r²SCAN ΔSCF on r²SCAN+rVV10 geometries run on pristine surface of amorphous InGaZnO₄, surface In atom (bonded to 5 O; 3.6 Å below the adsorbate-free surface's top heavy atom) beside reacted (3-dimethylaminopropyl)dimethylindium (split into C6H15InN (on O) and CH3 (on In)), coverage 0.86 per nm² (remark: its lab check passed, but had no case like this; one small patch, and a learned potential made the glass; other products may be lower) finished: binding energy offset of the indium 3d5/2 photoemission peak from the substrate's own peak = 0.03 eV, initial-state component of the In 3d5/2 binding energy shift with respect to the substrate line = 0.09 eV, screening component of the substrate-referenced indium 3d5/2 binding-energy shift = -0.06 eV
r²SCAN ΔSCF on r²SCAN+rVV10 geometries run on fluorinated (111) face of bixbyite-structured In₂O₃ carrying 10.1 fluorine atoms per square nanometer, surface In atom (bonded to 2 F and 4 O; 2.1 Å below the surface's top heavy atom; one of 7 alike) (remark: its lab check passed, but had no case like this; one of several forms of this termination) finished: binding energy offset of the indium 3d5/2 photoemission peak from the substrate's own peak = 0.66 eV, initial-state component of the In 3d5/2 binding energy shift with respect to the substrate line = 0.37 eV, screening component of the substrate-referenced indium 3d5/2 binding-energy shift = 0.29 eV